Computed values

formula; symmetry; system; functional; remark; ionization potential (IP) [eV]; experimental value
ordered Cd₀.₇₅Zn₀.₂₅Se(010); Cm; slab thickness = 10.5 Å; PBEsol+D3(BJ); -; 5.7; -
SnO₂(0001); P3₂21; slab thickness = 8.5 Å; optB88-vdW; -; 7.1; SnO2 (P42/mnm): ionisation energy 7.9 eV
BiSbSeS2; -; sheet; DFT-HSE06; doubtful; 6.4; -
ThTe₃; P2₁/m; atomically thin sheet, N = 2 layers; r²SCAN+rVV10; -; 5.8; -
HfSn2S6; -; sheet; DFT-r2SCAN; -; 7.2; -
LaOBiTe₂(110); P4/nmm; slab thickness = 4.2 Å; DFT-PBEsol; doubtful: the cells may differ in a second way, such as a distortion that only some of them made, so their differences needn't come from the stated change; 4.8; -
4H-SiC(101̄0); -; 10.7 Å film with H-terminated surfaces; DFT (LDA); -; 5.2; -
Sb₂SeTe₂; -; neutral selenium vacancy in a sheet, 35-atom supercell; DFT-PBEsol; doubtful; 4.9; -